At the r2SCAN+rVV10, averaged at 300 K level, ZrGeTe3Se (Pmn21) shows a mean hole effective mass mh* of 0.93 m_e.
According to DFT (r2SCAN), orthorhombic Sr2PdPtP2 (No. 44) has a total magnetic moment per atom of 0.00 Bohr magnetons per atom.